Formula; Space group; Theory; Result
Sc6RhIr5; Cmmm; r²SCAN; "elastic constant (C44) 83.8 GPa; elastic constant (C55) 83.8 GPa; elastic constant (C66) 60.6 GPa"
rhombohedral CsSbO3; R-3, No. 148; r²SCAN shifted to the HSE06 gap; "onset of direct absorption at 1 per μm 4.94 eV; calculated onset above band gap 0.55 eV; onset of direct absorption at 10 per μm 5.32 eV; direct absorption at 589 nm 0.00 per μm; efficiency of an ideal solar cell 0.5 μm thick by direct absorption 0.0 %"
monoclinic C14H12MnN2O6; P21/c, No. 14; r²SCAN+rVV10; "electron density of states mass 6.9 m_e; effective density of conduction states at 300 K 4.6e+20 per cm³; distance to the next conduction band of its spin 0.01 eV; hole density of states mass 15 m_e; effective density of valence states at 300 K 1.5e+21 per cm³; distance to the next valence band of its spin 0.19 eV"
orthorhombic HfMo; Imma, No. 74; r²SCAN; states at Fermi level with spin-orbit coupling 0.83 per eV per atom